B2NP (space group P3m1) was studied in PET-MAD-S 1.6 (machine-learned potential), where its elastic stiffness constant C44 equals 167.5 GPa. Within DFT-PBEsol, BrCl₂Cs₃ (space group #71) (-2.4% uniaxial strain along [100]) is found to have a maximum first-shell bond length around bromine of 3.564 Å and a mean transverse normal strain of 0.855 %. intermetallic CoRh (space group #123) (at 6 GPa) was studied in DFT-PBE, where its DOS within ~0.2 eV of EF equals 1.204 states/eV per atom, its spin polarization around the Fermi energy equals -29.54 % and its largest single-site spin moment (m_max) equals 1.821 Bohr magnetons. Within GW (G0W0 from PBE), cubic BiLi₃ (space group #225) (-2.25% uniaxial strain along [111]) is found to have a calculated band gap of 0.9 eV. In the lab, unstrained BiLi3 (Fm-3m) shows a band gap of 0.7 eV (thermal gap). Within optB86b-vdW, Cd₂OS (space group #156) is found to have a volume per atom of 21 Å³ per atom. Within DFT-PBEsol, SrAl2SnO6 (space group P4/mmm) (remark: doubtful: it includes the strain energy of another functional's geometry) is found to have an enthalpy of formation of -2.6 eV per atom. AlSb2PTe5 (space group P3m1) was studied in SevenNet-0 (machine-learned potential) (remark: doubtful: it includes the strain energy of another functional's geometry), where its enthalpy of formation equals -0.1 eV per atom. ferrite (Fe) (+3% biaxial strain in the (001) plane, other dimensions held) was studied in MEAM (force field), where its energy relative to the unstrained structure equals 23.08 meV per atom and its mean in-plane normal stress in the tension-positive convention equals 9.764 GPa. Within vdW-DF-C09, AlAsO₄ (space group #82) is found to have an enthalpy of formation of -1.9 eV per atom. As measured, AlAsO4 (P3121) has a formation enthalpy of -1431.1 kJ/mol, or -2.4721 eV/atom (298.15 K). GeO₃Ti (space group #221) was studied in DFT-PBEsol, where its enthalpy of formation equals -2.1 eV per atom. Within hybrid DFT (HSE06), a two-dimensional crystal of hafnium sulfide HfS₂ is found to have an ionization energy of 6.9 eV. Al2AsSb (space group R3m) (+3.6% shear strain between [0001] and [1-100]) was studied in PBEsol+D3(BJ), where its min. optical phonon freq. at Γ (imag. as negative) equals 54.34 1/cm.